DFT results

Ti<sub>2</sub>PdAl<sub>8</sub> (P4/mmm, tetragonal), substitutional Hf impurity at the Ti site (Hf<sub>Ti</sub>), 1/8 substitution by HSEsol → density of states within about 0.4 eV of the Fermi energy 0.360 states/eV per atom
MnNi<sub>2</sub>Zn (P4/mmm, tetragonal), neutral antisite Ni on the Mn sublattice (Ni<sub>Mn</sub>), supercell of 32 atoms by PBEsol (remark: doubtful: it relaxed to a cell whose proportions differ from the given one's by over 8%) → density of states within about 0.4 eV of the Fermi energy 0.573 states/eV per atom, spin polarization around the Fermi energy -9.49 %, cell spin magnetic moment 32.86 μB, largest single-site spin moment (m<sub>max</sub>) 3.475 μB
PtIn<sub>5</sub> (C2/m, monoclinic), substitutional Tl impurity at the In site (Tl<sub>In</sub>) (site 3 of 4), 1/20 substitution by vdW-DF-C09 (remark: doubtful) → density of states within about 0.4 eV of the Fermi energy 0.263 states/eV per atom
ε-tantalum(III) nitride (P-62m, hexagonal) by LDA → density of states within about 0.4 eV of the Fermi energy 0.115 states/eV per atom
PdGaO<sub>2</sub> (P6<sub>3</sub>/mmc, hexagonal), neutral H interstitial defect (H<sub>i</sub>), supercell of 32 atoms by LAK → density of states within about 0.4 eV of the Fermi energy 0.146 states/eV per atom
TiRhSi (Pnma) by PBEsol → density of states within about 0.4 eV of the Fermi energy 0.729 states/eV per atom, shear modulus (VRH average) 98.16 GPa, polycrystalline Young's modulus (Hill) 253.7 GPa, Poisson's ratio ν<sub>H</sub> in the Hill approximation 0.292, isotropic aggregate V<sub>P</sub> 6.908 km s⁻¹, speed of sound (shear waves, polycrystal) 3.742 km s⁻¹
ScZn2Ga (P4/mmm), Ge substituting for Ga, 25% Ge by r²SCAN+SOC → density of states within about 0.4 eV of the Fermi energy 0.424 states/eV per atom
Zr<sub>4</sub>Ag (I4/mmm, tetragonal) by HSE06 → density of states within about 0.4 eV of the Fermi energy 0.793 states/eV per atom